Calculated properties

The close-packed B-type step (triangular microfacet) on the (111) surface of Pt (Fm-3m) (unreconstructed monolayer-high step modeled by a (221) vicinal slab with 8.0 Å terraces, site-averaged over Pt having 9 neighbors within a radius of 3.32 Å) was studied in GGA-PBEsol, where its outward relaxation perpendicular to the vicinal surface relative to the bulk-terminated position equals 0.01 angstrom, its average relative bond-length change Δd/d_bulk equals -1.0 % and its occupied d-band center relative to the Fermi level equals -2.88 eV.
Within GGA-PBEsol, the [010] step on the (100) surface of Ni (Fm-3m) (unreconstructed monolayer-high step modeled by a (301) vicinal slab with 5.2 Å terraces, at the Ni site having 9 neighbors within a radius of 2.94 Å) is found to have an outward relaxation perpendicular to the vicinal surface relative to the bulk-terminated position of 0.01 angstrom, an average relative bond-length change Δd/d_bulk of -0.4 %, an occupied d-band center relative to the Fermi level of -1.80 eV and a local magnetic moment of 0.70 μ_B.
Within r²SCAN, a PbSe(110) slab (Fm-3m) (slab thickness 17.5 Å, 1×1 surface unit cell, geometry optimized, interplanar distance at the cut 2.18 Å, mixed Pb/Se termination on both faces, Pb at depth 1.92 Å from the uppermost atom) is found to have a vertical shift from the bulk lattice site (positive towards the vacuum) of 0.16 angstrom, an in-plane displacement from the bulk position of 0.09 angstrom, a Bader charge of 0.93 e and a shortest lead-selenium distance of 2.912 angstrom.
The open step along [11-2] on the Ti-ended (111) surface of TiN (Fm-3m) (unreconstructed, one layer high, from the vicinal (243) surface with terraces 8.9 Å wide, lowest-energy edge termination in PBEsol at midway chemical potentials, whose least coordinated atom is Ti with 3 neighbours, with 1 more N atom per period than the crystal and its terraces would have, for the N atom with 4 neighbours within 2.53 Å) was studied in GGA-PBEsol, where its outward relaxation perpendicular to the vicinal surface relative to the bulk-terminated position equals -0.04 angstrom and its average relative bond-length change Δd/d_bulk equals -4.0 %.
Within GGA-PBEsol, a kink in a step parallel to the [1-11] direction on the (110) facet of RuAl (Pm-3m) (unreconstructed (10 7 -2) vicinal slab, 12.0 Å between kinks, 8.9 Å terraces, kink with a surplus of 0.5 Al atoms relative to the crystal and its terraces, average of all 12-fold coordinated Al (neighbours within 3.09 Å)) is found to have an outward relaxation perpendicular to the vicinal surface relative to the bulk-terminated position of 0.01 angstrom and an average relative bond-length change Δd/d_bulk of -0.2 %.
Within r²SCAN, the (111) surface of TiO2 (P42/mnm) (rutile-type structure, 15.3 Å slab, relaxed in the 1×1 cell, a corrugated cut whose sides interlock by 0.24 Å, with O outermost on both sides, on one of the slab's two faces, for the O atom 2.30 Å below the outermost atom) (remark: may depend on the slab's thickness; the clean faces are a reconstruction, which may need heat to form) is found to have a vertical shift from the bulk lattice site (positive towards the vacuum) of 0.07 angstrom, an in-plane displacement from the bulk position of 0.21 angstrom, a Bader charge of -1.19 e and a shortest oxygen-titanium distance of 1.849 angstrom.
Within GGA-PBEsol, a kink in a step parallel to the [011] direction on the (100) facet of Rh (Fm-3m) (Rh atom with coordination number 11 (cutoff 3.20 Å) on the unreconstructed (29 -5 3) vicinal surface, kink spacing 10.7 Å, terrace width 9.7 Å) is found to have an outward relaxation perpendicular to the vicinal surface relative to the bulk-terminated position of 0.03 angstrom, an average relative bond-length change Δd/d_bulk of -0.6 % and an occupied d-band center relative to the Fermi level of -2.99 eV.
Within r²SCAN, the (0001) surface of ZnS (P63mc) (wurtzite structure, 18.8 Å slab, relaxed in the 1×1 cell, cut between atomic planes 2.34 Å apart, with Zn outermost on one side and S on the other, on the side cut with Zn outermost, for the outermost Zn atom) (remark: may depend on the slab's thickness) is found to have a vertical shift from the bulk lattice site (positive towards the vacuum) of -0.10 angstrom, an in-plane displacement from the bulk position of 0.00 angstrom, a Bader charge of 0.78 e and a shortest zinc-sulfur distance of 2.273 angstrom.
Within GGA-PBEsol, the [1-11] step on the (110) surface of WSi2 (C11b-type, single-height unreconstructed step, vicinal (4 3 -1) slab, terrace width 13.7 Å, 3rd most stable step-edge termination in PBEsol with chemical potentials at the midpoint of their range, lowest-coordinated atom W (CN = 5), Si-deficient by 1 atom per step period relative to stoichiometry, Si site with CN = 7 (cutoff 3.13 Å)) is found to have an outward relaxation perpendicular to the vicinal surface relative to the bulk-terminated position of -0.04 angstrom and an average relative bond-length change Δd/d_bulk of -0.1 %.
Within r²SCAN, a ZrSi2(010) slab (Cmcm) (C49 structure, axes c < a < b, 22.3 Å slab, relaxed in the 1×1 cell, a cut that shares one atomic plane's atoms between the two sides, with Si outermost on both sides, for the Si atom 2.30 Å below the outermost atom) is found to have a vertical shift from the bulk lattice site (positive towards the vacuum) of -0.07 angstrom, an in-plane displacement from the bulk position of 0.00 angstrom, a Bader charge of -1.08 e and a minimum Si-Si distance of 2.297 angstrom.
Within r²SCAN, a BP(111) slab (F-43m) (B termination, B site 2.42 Å deeper than the outermost atom, 18.3 Å slab with P-terminated back face, cleaved at a 1.96 Å interplanar gap, geometry optimized with 1×1 periodicity) (remark: may depend on the slab's thickness) is found to have a vertical shift from the bulk lattice site (positive towards the vacuum) of -0.02 angstrom, an in-plane displacement from the bulk position of 0.00 angstrom, a Bader charge of 0.54 e, a shortest boron-phosphorus distance of 1.956 angstrom and a local magnetic moment of 0.04 μ_B.
a MgAl2O4(111) slab (Fd-3m) (spinel structure, 18.7 Å slab, relaxed in the 1×1 cell, a corrugated cut whose sides interlock by 0.65 Å, with Mg outermost on one side and O on the other, on the side cut with Mg outermost, for the O atom 0.99 Å below the outermost atom) was studied in r²SCAN (remark: may depend on the slab's thickness), where its surface-normal shift from the bulk lattice site (positive toward the vacuum, lower of 2 different values) equals -0.10 angstrom, its surface-normal relaxation from the bulk site, positive outward, greater of 2 distinct values equals 0.02 angstrom, its in-plane displacement from the bulk position, smallest of 2 distinct values equals 0.06 angstrom, its Δr∥ from the bulk site, the larger of its 2 distinct values equals 0.23 angstrom, its Bader atomic charge (minimum of 2 unique values) equals -1.70 e and its Bader atomic charge (maximum of 2 unique values) equals -1.67 e.
a SiO2(10-10) slab (P3121) (α-quartz structure, 17.0 Å slab, relaxed in the 1×1 cell, a corrugated cut whose sides interlock by 1.15 Å, with O outermost on both sides, on one of the slab's two faces, for the O atom 1.16 Å below the outermost atom) was studied in r²SCAN (remark: the slab may have begun to change phase, so it may depend on the thickness; may depend on the slab's thickness), where its vertical shift from the bulk lattice site (positive towards the vacuum) equals -0.64 angstrom, its in-plane displacement from the bulk position equals 0.60 angstrom, its Bader charge equals -1.63 e and its shortest oxygen-silicon distance equals 1.626 angstrom.